Computed values

[DFT-r2SCAN] NbMoC [#43]: total magnetic moment per atom = 0.00 μB per atom
[r2SCAN+rVV10] MgBe2Se3 [Cc]: total magnetic moment per atom = 0.00 μB per atom